DFT results

| Compound | Space group | Method | Volume [Å³/atom] |
|---|---|---|---|
| Cs2YAgBr6 | Fm-3m | DFT-HSE06 | 36.4 |